First-principles data

amorphous HfO2 with 6.7 OH per nm², bis(ethylcyclopentadienyl)ruthenium adsorbed on a full inhibitor layer of acetylacetone (enol) (bound by Hacac + OH* → C5H7O2* + H2O; 3.3 per nm²), 1.19 nm² cell; transition-state theory on r2SCAN+rVV10 (remark: not checked against measurements; crowded by its periodic images; one patch of a glass that a learned potential made; with estimated vibrations); Arrhenius E<sub>a</sub> for molecular desorption at 250 °C 0.71 eV; log10 of the pre-exponential for desorption of the adsorbed molecule without reaction, in s⁻¹, at 250 °C 18.2; log10 of the first-order rate constant for molecular desorption in s⁻¹ at 150 °C 9.8; log10 of the first-order rate constant for molecular desorption in s⁻¹ at 250 °C 11.4; log10 of the first-order rate constant for molecular desorption in s⁻¹ at 350 °C 12.5
amorphous Ta<sub>2</sub>O<sub>5</sub> surface with an OH density of 4.7 nm⁻², MoO2Cl2 adsorbed on a full inhibitor layer of trimethoxy(propyl)silane (bound by Si(nPr)(OMe)3 + H* → SiC5H13O2* + CH4O; 1.6 per nm²), simulation cell cross-section 1.27 nm²; transition-state theory on HSE06-D3(BJ)//r2SCAN+rVV10 (remark: not checked against measurements; one patch of a glass that a learned potential made; the slab has a lower form; with estimated vibrations); Arrhenius E<sub>a</sub> for molecular desorption at 400 °C 1.04 eV; log10 of the first-order rate constant for molecular desorption in s⁻¹ at 250 °C 7.8; log10 of the first-order rate constant for molecular desorption in s⁻¹ at 400 °C 10.0; log10 of the first-order rate constant for molecular desorption in s⁻¹ at 550 °C 11.4
a-Si<sub>3</sub>N<sub>4</sub> with an areal density of 4.3 per nm² for NH<sub>2</sub> and 4.3 per nm² for NH, RuO4 adsorbed on a full inhibitor layer of benzotriazole (bound by benzotriazole + NH2* → C6H4N3* + NH3; 3.4 per nm²), less one molecule per cell,, simulation cell cross-section 1.16 nm²; transition-state theory on HSE06-D3(BJ)//r2SCAN+rVV10 (remark: not checked against measurements; one patch of a glass that a learned potential made; the slab has a lower form; with estimated vibrations); Arrhenius E<sub>a</sub> for molecular desorption at 250 °C 0.57 eV; log10 of the first-order rate constant for molecular desorption in s⁻¹ at 150 °C 8.6; log10 of the first-order rate constant for molecular desorption in s⁻¹ at 250 °C 10.0; log10 of the first-order rate constant for molecular desorption in s⁻¹ at 350 °C 10.8
amorphous SiO<sub>2</sub> surface with an OH density of 4.1 nm⁻², (tert-butyl)(dimethylamino)dimethylsilane adsorbed, simulation cell cross-section 1.45 nm²; transition-state theory on optB88-vdW//r2SCAN+rVV10 (remark: not checked against measurements; one patch of a glass that a learned potential made; the slab has a lower form); Arrhenius E<sub>a</sub> for molecular desorption at 250 °C 1.19 eV; log10 of the first-order rate constant for molecular desorption in s⁻¹ at 150 °C 5.2; log10 of the first-order rate constant for molecular desorption in s⁻¹ at 250 °C 7.9; log10 of the first-order rate constant for molecular desorption in s⁻¹ at 350 °C 9.8; log10 of the first-order rate constant for molecular desorption in s⁻¹ at 450 °C 11.1
bare TiN(100), tetrakis(dimethylamido)molybdenum adsorbed on a full inhibitor layer of acetic acid (bound by AcOH → C2H3O2* + ½ H2; 5.6 per nm²), less one molecule per cell,, 1.78 nm² cell; transition-state theory on rev-vdW-DF2//r2SCAN+rVV10 (remark: not checked against measurements; its electronic state is in doubt; with estimated vibrations); Arrhenius E<sub>a</sub> for molecular desorption at 250 °C 0.80 eV; log10 of the first-order rate constant for molecular desorption in s⁻¹ at 150 °C 9.1; log10 of the first-order rate constant for molecular desorption in s⁻¹ at 250 °C 11.0; log10 of the first-order rate constant for molecular desorption in s⁻¹ at 350 °C 12.2
amorphous Al<sub>2</sub>O<sub>3</sub> surface with an OH density of 7.2 nm⁻², tricarbonyl(cycloheptatriene)molybdenum adsorbed on a full inhibitor layer of bis(dimethylamino)dimethylsilane (bound by SiMe2(NMe2)2 + H* → SiC4H12N* + C2H7N; 1.8 per nm²), simulation cell cross-section 1.11 nm²; transition-state theory on r2SCAN+rVV10 (remark: not checked against measurements; one patch of a glass that a learned potential made; the slab has a lower form; with estimated vibrations); Arrhenius E<sub>a</sub> for molecular desorption at 250 °C 0.56 eV; log10 of the pre-exponential for desorption of the adsorbed molecule without reaction, in s⁻¹, at 250 °C 17.9; log10 of the first-order rate constant for molecular desorption in s⁻¹ at 150 °C 11.2; log10 of the first-order rate constant for molecular desorption in s⁻¹ at 250 °C 12.5
clean Mo(110), MoO2Cl2 adsorbed on a full inhibitor layer of isopropanol (bound by iPrOH → C3H7O* + ½ H2; 3.9 per nm²), less one molecule per cell,, simulation cell cross-section 1.54 nm²; transition-state theory on rev-vdW-DF2//r2SCAN+rVV10 (remark: not checked against measurements; the inhibitors move aside, over an unknown barrier; with estimated vibrations); Arrhenius E<sub>a</sub> for molecular desorption at 400 °C 3.91 eV; log10 of the first-order rate constant for molecular desorption in s⁻¹ at 250 °C -19.6; log10 of the first-order rate constant for molecular desorption in s⁻¹ at 400 °C -11.1; log10 of the first-order rate constant for molecular desorption in s⁻¹ at 550 °C -5.8
bare W(110), tetrakis(tert-butoxo)hafnium adsorbed on a full inhibitor layer of (dimethylamino)trimethylsilane (bound by SiMe3(NMe2) → SiC5H14N* + ½ H2; 2.0 per nm²), less one molecule per cell,, 1.48 nm² cell; transition-state theory on optB88-vdW//r2SCAN+rVV10 (remark: not checked against measurements; with estimated vibrations); Arrhenius E<sub>a</sub> for molecular desorption at 250 °C 1.52 eV; log10 of the first-order rate constant for molecular desorption in s⁻¹ at 150 °C 2.7; log10 of the first-order rate constant for molecular desorption in s⁻¹ at 250 °C 6.2; log10 of the first-order rate constant for molecular desorption in s⁻¹ at 350 °C 8.5
hydroxylated (-111) surface of monoclinic ZrO<sub>2</sub>, with 4.5 bridging OH groups per nm², HfCl4 adsorbed on a full inhibitor layer of acetylacetone (enol) (bound by Hacac + OH* → C5H7O2* + H2O; 3.0 per nm²), less one molecule per cell,, simulation cell cross-section 1.33 nm²; transition-state theory on optB88-vdW//r2SCAN+rVV10 (remark: not checked against measurements; the reference layer relaxed to a lower form; with estimated vibrations); Arrhenius E<sub>a</sub> for molecular desorption at 250 °C 1.88 eV; log10 of the first-order rate constant for molecular desorption in s⁻¹ at 150 °C -5.1; log10 of the first-order rate constant for molecular desorption in s⁻¹ at 250 °C -0.8; log10 of the first-order rate constant for molecular desorption in s⁻¹ at 350 °C 2.1
pristine Si–Co–Si trilayer-terminated CoSi<sub>2</sub>(111), MoO2Cl2 adsorbed, simulation cell cross-section 1.10 nm²; transition-state theory on rev-vdW-DF2//r2SCAN+rVV10 (remark: not checked against measurements; the adsorbed molecule has a nearly broken bond); Arrhenius E<sub>a</sub> for molecular desorption at 250 °C 2.65 eV; log10 of the first-order rate constant for molecular desorption in s⁻¹ at 150 °C -12.7; log10 of the first-order rate constant for molecular desorption in s⁻¹ at 250 °C -6.7; log10 of the first-order rate constant for molecular desorption in s⁻¹ at 350 °C -2.6; log10 of the first-order rate constant for molecular desorption in s⁻¹ at 450 °C 0.4
hydroxylated hexagonal La<sub>2</sub>O<sub>3</sub>(0001) (10.0 OH/nm²), butanethiol adsorbed, simulation cell cross-section 1.20 nm²; transition-state theory on r2SCAN+rVV10 (remark: not checked against measurements; includes a rearrangement of the surface; the slab has a lower form; the surface has many forms, and lower ones may exist); Arrhenius E<sub>a</sub> for molecular desorption at 250 °C 0.74 eV; log10 of the pre-exponential for desorption of the adsorbed molecule without reaction, in s⁻¹, at 250 °C 17.6; log10 of the first-order rate constant for molecular desorption in s⁻¹ at 150 °C 8.7; log10 of the first-order rate constant for molecular desorption in s⁻¹ at 250 °C 10.5; log10 of the first-order rate constant for molecular desorption in s⁻¹ at 350 °C 11.6; log10 of the first-order rate constant for molecular desorption in s⁻¹ at 450 °C 12.4
native oxide of molybdenum, modeled as amorphous MoO<sub>3</sub> with 4.1 OH per nm², HfCl4 adsorbed on a full inhibitor layer of acetic acid (bound by AcOH + OH* → C2H3O2* + H2O; 4.1 per nm²), less one molecule per cell,, simulation cell cross-section 1.46 nm²; transition-state theory on ωB97M-V//r2SCAN+rVV10 (remark: not checked against measurements; a better pose may have been missed; a structure isn't fully relaxed; one patch of a glass that a learned potential made; the reference layer relaxed to a lower form; with estimated vibrations); Arrhenius E<sub>a</sub> for molecular desorption at 250 °C 1.17 eV; log10 of the first-order rate constant for molecular desorption in s⁻¹ at 150 °C 3.9; log10 of the first-order rate constant for molecular desorption in s⁻¹ at 250 °C 6.5; log10 of the first-order rate constant for molecular desorption in s⁻¹ at 350 °C 8.3